Computed values

low-density non-crystalline InGaZnO4 (mass density 4.75 g/cm³), Zn atom (bonded to 4 O; 2.76 Å from the defect) at interstitial H (charge +1; as a hydroxyl; nearest metals Zn at 2.4 Å, In at 2.5 Å, Zn at 2.8 Å, Zn at 2.9 Å and Ga at 3.2 Å) | r2SCAN meta-GGA (remark: such values missed their lab check; a learned potential made the glass; includes a lasting rearrangement of the glass) | quadrupole coupling C_Q of ⁶⁷Zn 23.4 MHz | field-gradient asymmetry η 0.35